First-principles data

[bond-order (force field)] zinc-blende cadmium telluride (F4̄3m, no. 216), uniaxially strained by -2.4% along [110]: energy difference ΔE with respect to the unstrained lattice = 2.720 meV atom⁻¹, uniaxial stress (tension positive) = -1.057 GPa